{"compound": "ZrCl4 on α-cristobalite SiO2 (101) with 4.9 Cl per square nanometre", "system": "intact molecule, surface coverage 0.61 nm^-2", "method": "r2SCAN+rVV10", "surface deformation energy [eV]": 0.05, "E_def(adsorbate) [eV]": 0.11, "adsorbate-surface interaction energy E_int at the adsorbed geometry [eV]": -0.55, "nonlocal dispersion contribution to the adsorption energy [eV]": -0.34, "ΔZPVE upon adsorption [eV]": 0.01, "maximum harmonic frequency of the adsorbate [cm-1]": 414}
{"compound": "Ta(NMe2)5 adsorbed on GaN(0001), with OH on three in four of the top Ga atoms and H2O on the rest", "system": "coverage 0.95 per nm², intact", "method": "r2SCAN+rVV10", "remark": "the slab has an unscreened polarization field; the surface is metastable, as it has a lower form", "surface deformation energy [eV]": 0.01, "E_def(adsorbate) [eV]": 0.07, "adsorbate-surface interaction energy E_int at the adsorbed geometry [eV]": -0.85, "nonlocal dispersion contribution to the adsorption energy [eV]": -0.67}